Computed values

MnIrSi (manganese iridium silicide) [Pnma], (010) surface plane, film thickness 7.7 Å by PBE -> surface energy 2.15 J m⁻²
Hf<sub>2</sub>ZrS<sub>3</sub>Se<sub>3</sub> [P3m1], substitutional arsenic impurity at the sulfur site (site 3 of 3), sublattice concentration 1/12 by PBE+D3(BJ) (remark: doubtful) -> net μ<sub>spin</sub> per cell 0.283 Bohr magnetons, max. atomic spin moment m<sub>s</sub> 0.040 Bohr magnetons
ordered Ge<sub>0.8125</sub>Si<sub>0.1875</sub> [Cm], neutral silicon vacancy defect (site 3 of 3), 32-site supercell, μ_Ge at the Ge-rich limit by PET-OMAD-S (machine-learned potential) -> formation energy E<sub>f</sub> 2.18 eV
Ta-Nb-Co-Ga compound TaNbCo<sub>3</sub>Ga [P-6m2] by MACE-MPA-0 (machine-learned potential) -> ΔE<sub>f</sub> -0.28 eV atom⁻¹
matlockite-type BaFCl(100), film thickness 10.9 Å by PBEsol -> E<sub>vac</sub> − E<sub>VBM</sub> 6.08 eV
B2 CoAl [Pm-3m], neutral cobalt vacancy defect, 32-site supercell, μ_Al at the Al-rich limit by PET-MAD-S 1.6 (machine-learned potential) -> formation energy E<sub>f</sub> 0.10 eV
Mg<sub>2</sub>Ir<sub>5</sub>NiB<sub>2</sub> (magnesium iridium nickel boride) [P4/mbm] by PBEsol -> mean density of states in a window of roughly ±0.4 eV centred on E<sub>F</sub> 0.617 states/eV per atom
Cs3RbBr2I2 [R-3m], (10-10) surface, 7.4 Å film by PBE -> calculated band gap 2.67 eV
TaC (tantalum carbide) [P6<sub>3</sub>mc], neutral interstitial tantalum, 32-atom supercell by PBE -> mean density of states in a window of roughly ±0.4 eV centred on E<sub>F</sub> 0.393 states/eV per atom
NbVO<sub>5</sub> (niobium vanadium oxide) [Cm], (010) surface plane, film thickness 5.6 Å by PBEsol -> electron affinity χ 4.81 eV
CoNiGeSi(010) [Pmc2<sub>1</sub>], film thickness 17.3 Å by PBEsol -> mean density of states in a window of roughly ±0.2 eV centred on E<sub>F</sub> 0.367 states/eV per atom
Al<sub>12</sub>As<sub>9</sub>Sb<sub>2</sub>P [Pm] by PBE -> mean Sb–neighbor distance (4 nearest neighbors) 2.634 angstrom, mean P–neighbor distance (4 nearest neighbors) 2.424 angstrom